r2SCAN+rVV10 run on F-43m ZnTe(100) on R-3m BaSiF6(11-20) finished: work of separation = 0.296 J/m², minimum interfacial distance = 2.30 Å, interface dipole barrier = 0.690 eV
r2SCAN+rVV10 run on P6_3/mmc LaSeF (10-10)/Fm-3m LiF (100) interface finished: work of separation = 0.282 J/m², minimum interfacial distance = 1.92 Å, interface dipole barrier = 0.760 eV